{"compound": "Sc2WRu5Si2", "space_group": "P4/mbm", "system": "99Ru Mössbauer spectrum", "method": "r2SCAN", "average Mössbauer isomer shift (IS) referenced to ruthenium metal [mm/s]": -0.23}
{"compound": "ScZr3Ru4", "space_group": "Pmmm", "system": "99Ru Mössbauer spectrum", "method": "r2SCAN", "average Mössbauer isomer shift (IS) referenced to ruthenium metal [mm/s]": -0.07}
{"compound": "CaLa4Ru2", "space_group": "P21/m", "system": "99Ru Mössbauer spectrum", "method": "r2SCAN", "average Mössbauer isomer shift (IS) referenced to ruthenium metal [mm/s]": -0.03}
{"compound": "Ru2IrO6", "space_group": "P321", "system": "99Ru Mössbauer spectrum", "method": "r2SCAN", "average Mössbauer isomer shift (IS) referenced to ruthenium metal [mm/s]": -0.30}
{"compound": "FeRu2(CO)6Cl6·3H2O", "space_group": "P-1", "system": "99Ru Mössbauer spectrum", "method": "r2SCAN+rVV10", "average Mössbauer isomer shift (IS) referenced to ruthenium metal [mm/s]": -0.09}
{"compound": "Ta2Ru5ZnB2", "space_group": "P4/mbm", "system": "99Ru Mössbauer spectrum", "method": "r2SCAN", "average Mössbauer isomer shift (IS) referenced to ruthenium metal [mm/s]": -0.21}
{"compound": "Sc2Ru5SnB2", "space_group": "P4/mbm", "system": "99Ru Mössbauer spectrum", "method": "r2SCAN", "average Mössbauer isomer shift (IS) referenced to ruthenium metal [mm/s]": -0.30}
{"compound": "Y4Ru3Pt", "space_group": "Pmmm", "system": "99Ru Mössbauer spectrum", "method": "r2SCAN", "average Mössbauer isomer shift (IS) referenced to ruthenium metal [mm/s]": -0.22}
{"compound": "Y5Ru4Pd", "space_group": "P4/mmm", "system": "99Ru Mössbauer spectrum", "method": "r2SCAN", "average Mössbauer isomer shift (IS) referenced to ruthenium metal [mm/s]": -0.19}
{"compound": "Fe4Ru8GaSi3", "space_group": "R-3m", "system": "99Ru Mössbauer spectrum", "method": "r2SCAN", "average Mössbauer isomer shift (IS) referenced to ruthenium metal [mm/s]": -0.40}
{"compound": "Sc3Nb3Ru10B4", "space_group": "Amm2", "system": "99Ru Mössbauer spectrum", "method": "r2SCAN", "average Mössbauer isomer shift (IS) referenced to ruthenium metal [mm/s]": -0.13}
{"compound": "WRu3", "space_group": "Pmm2", "system": "99Ru Mössbauer spectrum", "method": "r2SCAN", "average Mössbauer isomer shift (IS) referenced to ruthenium metal [mm/s]": 0.02}
{"compound": "Y6Ru2Ag", "space_group": "Immm", "system": "99Ru Mössbauer spectrum", "method": "r2SCAN", "average Mössbauer isomer shift (IS) referenced to ruthenium metal [mm/s]": 0.20}
{"compound": "Y5ScRu6", "space_group": "Immm", "system": "99Ru Mössbauer spectrum", "method": "r2SCAN", "average Mössbauer isomer shift (IS) referenced to ruthenium metal [mm/s]": -0.20}
{"compound": "Lu4Ru7Ge6", "space_group": "Im-3m", "system": "99Ru Mössbauer spectrum", "method": "r2SCAN", "average Mössbauer isomer shift (IS) referenced to ruthenium metal [mm/s]": -0.32}
{"compound": "Sc2Ru3Al", "space_group": "Cmmm", "system": "99Ru Mössbauer spectrum", "method": "r2SCAN", "average Mössbauer isomer shift (IS) referenced to ruthenium metal [mm/s]": -0.25}
{"compound": "Hf5ZrRu4", "space_group": "P4/mmm", "system": "99Ru Mössbauer spectrum", "method": "r2SCAN", "average Mössbauer isomer shift (IS) referenced to ruthenium metal [mm/s]": -0.09}
{"compound": "Y2Ru5ZnB2", "space_group": "P4/mbm", "system": "99Ru Mössbauer spectrum", "method": "r2SCAN", "average Mössbauer isomer shift (IS) referenced to ruthenium metal [mm/s]": -0.27}
{"compound": "MgV3Ru4", "space_group": "P4/mmm", "system": "99Ru Mössbauer spectrum", "method": "r2SCAN", "average Mössbauer isomer shift (IS) referenced to ruthenium metal [mm/s]": 0.00}
{"compound": "NiRu4Ga5", "space_group": "P4/mmm", "system": "99Ru Mössbauer spectrum", "method": "r2SCAN", "average Mössbauer isomer shift (IS) referenced to ruthenium metal [mm/s]": -0.59}
{"compound": "Ru4GaAl3", "space_group": "Pmmm", "system": "99Ru Mössbauer spectrum", "method": "r2SCAN", "average Mössbauer isomer shift (IS) referenced to ruthenium metal [mm/s]": -0.43}
{"compound": "Sc2NbRu5Si2", "space_group": "P4/mbm", "system": "99Ru Mössbauer spectrum", "method": "r2SCAN", "average Mössbauer isomer shift (IS) referenced to ruthenium metal [mm/s]": -0.24}
{"compound": "Ti3Ru4Al", "space_group": "Pmmm", "system": "99Ru Mössbauer spectrum", "method": "r2SCAN", "average Mössbauer isomer shift (IS) referenced to ruthenium metal [mm/s]": -0.09}
{"compound": "Zr3Ru4Zn", "space_group": "R-3m", "system": "99Ru Mössbauer spectrum", "method": "r2SCAN", "average Mössbauer isomer shift (IS) referenced to ruthenium metal [mm/s]": -0.21}
{"compound": "FeRu5Al4", "space_group": "P4/mmm", "system": "99Ru Mössbauer spectrum", "method": "r2SCAN", "average Mössbauer isomer shift (IS) referenced to ruthenium metal [mm/s]": -0.33}
{"compound": "Zr2NbRu3", "space_group": "Cmmm", "system": "99Ru Mössbauer spectrum", "method": "r2SCAN", "average Mössbauer isomer shift (IS) referenced to ruthenium metal [mm/s]": -0.03}
{"compound": "Ta4FeRu3", "space_group": "I4/mmm", "system": "99Ru Mössbauer spectrum", "method": "r2SCAN", "average Mössbauer isomer shift (IS) referenced to ruthenium metal [mm/s]": 0.07}
{"compound": "ZrRuSn", "space_group": "P-62m", "system": "99Ru Mössbauer spectrum", "method": "r2SCAN", "average Mössbauer isomer shift (IS) referenced to ruthenium metal [mm/s]": -0.34}
{"compound": "ZrV4Ru5", "space_group": "P4/mmm", "system": "99Ru Mössbauer spectrum", "method": "r2SCAN", "average Mössbauer isomer shift (IS) referenced to ruthenium metal [mm/s]": 0.08}
{"compound": "Dy3Ru4Al12", "space_group": "P63/mmc", "system": "99Ru Mössbauer spectrum", "method": "r2SCAN", "average Mössbauer isomer shift (IS) referenced to ruthenium metal [mm/s]": -0.25}
{"compound": "Y6Ru5Pd", "space_group": "Immm", "system": "99Ru Mössbauer spectrum", "method": "r2SCAN", "average Mössbauer isomer shift (IS) referenced to ruthenium metal [mm/s]": -0.19}
{"compound": "Ru5Si3", "space_group": "P63/mcm", "system": "99Ru Mössbauer spectrum", "method": "r2SCAN", "average Mössbauer isomer shift (IS) referenced to ruthenium metal [mm/s]": -0.50}